## Ni(acac)2 adsorbed on Si-terminated NiSi2(111), acac: acetylacetonate
detailed balance with unit sticking on optB88-vdW//rev-vdW-DF2 results
remark: the same calculation in rev-vdW-DF2 missed its lab check on binding energies
log10 of the desorption rate constant in s⁻¹ at 200 °C: -2.2
log10 of the desorption rate constant in s⁻¹ at 300 °C: 1.4
log10 of the desorption rate constant in s⁻¹ at 400 °C: 3.9

## reaction RhF2(OH)(g) + e⁻ → RhF(OH)(g) + F⁻(g)
r²SCAN-D4//ωB97X-D3(BJ) results
remark: not checked against measurements
thermochemical threshold Eth(0 K): 0.25 eV

## hexagonal La2O3, La vacancy, charge -2, spin 1/2, about Cs symmetry, nucleus: La with 7 O at 2.30 to 2.96 Å, 2.86 Å from the atom with the most spin, mean of 2 alike
HSE results
remark: this charge is never the stable one; the state is in doubt
Voronoi spin population of the atom: -0.008 electrons
PAW-sphere s spin population of the atom: -0.001 electrons
p-orbital spin population in the atom's PAW sphere: -0.002 electrons
atomic d spin population ρd (PAW sphere): -0.004 electrons
f-electron spin density integrated over the atomic PAW sphere: -0.001 electrons

## Ag_Ti substitutional defect in amorphous Ti42Si8N50, mean across local environments, one per site
r²SCAN results
remark: not checked against measurements; a learned potential made the glass; some hops differ from the host atom's; other atoms move most in some hops; sites were chosen for an easy hop of the host's atom
vacancy-hop activation energy relative to Ti self-diffusion (migration barrier difference minus binding energy): -0.58 eV

## a-SiO2 (4.1 OH/nm²), reaction W(CO)6 → W(CO)5* + CO at a full inhibitor layer of (dimethylamino)trimethylsilane (bound by SiMe3(NMe2) + H* → SiC3H9* + C2H7N; 2.8 per nm²), in-plane cell area 1.45 nm²
optB88-vdW//r²SCAN+rVV10 results
remark: not checked against measurements; an unconfirmed saddle; one patch of a glass that a learned potential made; the slab has a lower form
ETS relative to the separated reactants: 1.38 eV
transition-state energy relative to the adsorbed state: 2.11 eV
change in transition-state energy due to the inhibitor (inhibited − uninhibited, most favorable site on each): 1.05 eV

## amorphous InGaZnO4 with 6.9 OH per nm², reaction O-WF5* + H2O → O-WF4(OH)* + HF (co-reactant's ligand exchange; following O-H* + WF6 → O-WF5* + HF; the grafted W is bonded to one O and one OH of the surface), 1.16 nm² cell
r²SCAN+rVV10 results
remark: this method missed its lab check on barriers; one patch of a glass that a learned potential made
forward reaction barrier from the adsorbed state: 1.13 eV
ETS relative to separated reactants: 0.13 eV
ΔE‡_rev (adsorbed products): 0.60 eV

## gas-phase dissociation SnCp(OH) → SnCp + OH
B2GP-PLYP-D3(BJ)//ωB97X-D3(BJ) results
remark: not checked against measurements
D_0: 4.02 eV

## a-HfO2 (6.7 OH/nm²), O atom (in Cl4MoO; bonded to Mo) of reacted MoOCl4 (split into Cl3MoO (on O) and Cl (on Hf)), at a coverage of 0.84/nm²
r²SCAN+rVV10 results
remark: one small patch, and a learned potential made the glass; other products may be lower
O–Mo bond length: 1.67 Å
height above the topmost non-hydrogen atom of the adsorbate-free surface: 2.1 Å

## one iron atom on an unsupported, defect-free hexagonal bilayer of SiO2, adsorption minimum, periodically repeated 84-atom sheet
r²SCAN+rVV10 results
energy of the highest occupied state referenced to the atom-side vacuum level: -4.11 eV
LUMO energy relative to the vacuum level on the atom's side: -2.80 eV

## PH3 adsorbed on TiN(111), with a full layer of O in the places of the next N, and H on one O in three, coverage 1.08 per nm², intact
r²SCAN+rVV10 results
remark: not checked against measurements; an idealized termination
adsorption energy E_ads (negative = exothermic): -0.36 eV

## In-Ga-Zn oxide (amorphous, 1:1:4 metal atomic ratio), Zn atom (bonded to 4 O; 2.36 Å from the defect) at an O vacancy holding two H (charge +2; as one H on metal and a hydroxyl; the missing O was bonded to 2 Ga and 1 Zn; nearest metals Ga at 1.8 Å, Zn at 1.9 Å, Ga at 2.0 Å, Ga at 3.2 Å and Ga at 3.4 Å)
LAK on r²SCAN geometries results
remark: such values missed their lab check; a learned potential made the glass
C_Q (e²qQ/h) of ⁶⁷Zn: -15.3 MHz

## wurtzite Al0.75Sc0.25N in which Ca replaces 2.08% of the cations and O replaces 2.08% of the anions, cell and ions relaxed to zero stress, one Al35Sc12CaN47O SQS cell, single ferroelectric domain
r²SCAN results
remark: not checked against measurements
piezoelectric stress coefficient e33: 2.23 C m⁻²
piezoelectric stress coefficient e31: -0.70 C m⁻²
piezoelectric stress coefficient e15: -0.28 C m⁻²
e31,eff of a substrate-clamped thin film: -1.86 C m⁻²

## isolated neutral Ge–Tc atom pair, unrestricted formalism, lowest electronic state obtained
scalar-relativistic r²SCAN results
mean-square total spin ⟨S²⟩ at a distance of 0.7 Å: 0.75
mean-square total spin ⟨S²⟩ at a distance of 0.8 Å: 0.75
mean-square total spin ⟨S²⟩ at a distance of 0.9 Å: 0.75
mean-square total spin ⟨S²⟩ at a distance of 1 Å: 0.75
mean-square total spin ⟨S²⟩ at a distance of 1.1 Å: 0.75
mean-square total spin ⟨S²⟩ at a distance of 1.2 Å: 0.75

## α-Al2O3 (R-3c), Na on Al's site, charge -2, no free-carrier scattering, averaged over directions
r²SCAN + T-matrix and Boltzmann transport results
remark: this method missed its lab check on dopants that give free carriers; the defect's scattering is probably a little low
defect density required to reduce the lattice thermal conductivity by 10% at 300 K: 6.5e+19 per cm³

## gas-phase dissociative ionization e⁻ + BBr3(py) → BBr2(py) + Br⁺ + 2 e⁻, py: pyridine
PBE0-D3(BJ)//ωB97X-D3(BJ) results
remark: not checked against measurements
thermochemical threshold Eth(0 K): 14.66 eV

## wurtzite Al0.75Sc0.25N containing 8.33 at.% gallium relative to total cations, (0001) film, -1% biaxial strain, one Al32Sc12Ga4N48 SQS, single-domain
GGA-PBEsol results
remark: not checked against measurements
piezoelectric stress coefficient e33: 1.89 C m⁻²
piezoelectric stress coefficient e31: -0.74 C m⁻²
piezoelectric stress coefficient e15: -0.36 C m⁻²
e31,eff of a substrate-clamped thin film: -1.68 C m⁻²